Calculated properties

PtCo2Ni (P3m1), -0.8% uniaxial strain along [1-100] | PW91 | net moment: 1.13 μB/atom
CuZnO2 (P4/mmm, tetragonal), fixed ZnCdO2 cell | PW91 | net moment: 0.00 μB/atom
iron monoxide (P42/mmc, tetragonal) | GGA-PBE (remark: not the ground state) | net moment: 1.10 μB/atom
manganese diboride (P6/mmm, hexagonal), at 20 GPa | r²SCAN | net moment: 0.00 μB/atom; vs expt.: MnB2 (AlB2 type, P6/mmm) at ambient pressure: saturation moment per atom 0.0833 μB (bulk magnetic measurements)